Simulation summary

When FeO (wüstite, Fm-3m) is measured, the density is 5.7 g/cm³.
Task: estimate the r2SCAN+U result for FeO (iron oxide) (No. 2).
Answer: density 5.60 g/cm³, energy above competing phases 48 meV/atom and states at Fermi level 0.12 per eV per atom

Task: estimate the DFT-r2SCAN result for AgScS2 (silver scandium sulfide) (No. 160) (no spin).
Answer: volume 21.4 Å³ per atom

Task: estimate the r2SCAN+U result for CrTaF8 (chromium tantalum fluoride) (No. 15) (remark: the magnetic order is undecided).
Answer: largest atomic moment 2.42 μB, magnetisation 0.20 T and lead of parallel spins over the best other order 0.0 meV per magnetic atom

Q: What does r2SCAN+rVV10 give for LuThBi (I4/mmm)?
A: The formation energy is -0.52 eV per atom.

Q: What does DFT-r2SCAN give for NiCuZn3Sb3 (nickel copper zinc antimonide) (No. 156)?
A: The shear modulus is 27 GPa and the Young's modulus is 73 GPa.

Q: What does DFT-r2SCAN give for HgIr2O6 (mercury iridium oxide) (No. 12)?
A: The magnetic moment is 0.00 μB per atom.

Task: estimate the r2SCAN+rVV10 result for Mg(OH)2 (No. 8).
Answer: magnetic moment 0.00 μB per atom

Task: estimate the r2SCAN+U result for CaNiV2O5 (calcium nickel vanadium oxide) (No. 20).
Answer: formation energy -2.42 eV per atom

Task: estimate the r2SCANh result for La4Ti3O9S3 (No. 129).
Answer: theoretical least direct gap 1.97 eV, density 5.05 g/cm³ and energy above competing phases 78 meV/atom

Task: estimate the r2SCAN linear response result for 12R-BaFeO3 (transition: Curie).
Answer: Curie-Weiss temperature by linear response -582 K

Task: estimate the DFT-r2SCAN result for Ca2Zr3O8 (calcium zirconium oxide) (No. 6).
Answer: density 4.72 g/cm³, energy above competing phases 49 meV/atom and cohesive energy 6.96 eV/atom

Q: What does DFT-r2SCAN give for Na2HgTl3Bi2 intermetallic (No. 65)?
A: The formation energy is -0.15 eV per atom.

Task: estimate the DFT-HSE06 result for LiNbF6 (C2/m).
Answer: theoretical least direct gap 7.46 eV

Q: What does r2SCANh give for SrAlPbH (strontium aluminum lead hydride) (No. 166)?
A: The magnetic moment is 0.00 μB per atom.

Task: estimate the DFT-r2SCAN result for RbMn2P2H (C2/m).
Answer: formation energy -0.58 eV per atom

Q: What does DFT-r2SCAN give for KEuTa2O6 (Fm-3m)?
A: The formation energy is -3.05 eV per atom.

Q: What does DFT-r2SCAN give for Ta5NiSi2 (tantalum nickel silicide) (No. 140)?
A: The volume is 15.6 Å³ per atom.

Q: What does DFT-r2SCAN give for YAgGe (yttrium silver germanide) (No. 186)?
A: The shear modulus is 49 GPa and the Young's modulus is 125 GPa.

Task: estimate the DFT-r2SCAN result for CrRe2Ir2 intermetallic (No. 194).
Answer: magnetic moment 0.00 μB per atom

Q: What does r2SCAN+U give for NaBiFe2O5 (P4/mmm)?
A: The volume is 12.8 Å³ per atom.

In experiments on CuInTe2 (I-42d), the formation enthalpy is -107.1 kJ/mol.
Task: estimate the DFT-r2SCAN result for chalcopyrite CuInTe2.
Answer: formation energy -0.37 eV per atom

Q: What does DFT-PBEsol give for K2Cu2Cd(CN)6 (No. 12)?
A: The density is 2.51 g/cm³.

Task: estimate the DFT-r2SCAN result for ZrCoGe (zirconium cobalt germanide) (No. 129) (no spin).
Answer: density 7.91 g/cm³, cohesive energy 5.41 eV/atom and states at Fermi level 0.85 per eV per atom

Task: estimate the r2SCAN+rVV10 result for Ta2NS2 (No. 166) (remark: the magnetic order is undecided).
Answer: largest atomic moment 0.17 μB, magnetisation 0.14 T, size of the spin polarisation at Fermi level 24 % and lead of parallel spins over the best other order 1.5 meV per magnetic atom